Within DFT-r2SCAN, silver at the calcium position in fluorite CaF<sub>2</sub> (remark: this charge state isn't settled) is found to have a distance from the Ag atom to its nearest neighbour, F (charge +1) of 2.15 Å, a displacement of the Ag atom from the lattice site (charge +1) of 0.00 Å, a distance from the Ag atom to its nearest neighbour, F (charge 0) of 2.19 Å, a displacement of the Ag atom from the lattice site (charge 0) of 0.00 Å, a distance from the Ag atom to its nearest neighbour, F (charge -3) of 2.76 Å and a displacement of the Ag atom from the lattice site (charge -3) of 0.99 Å.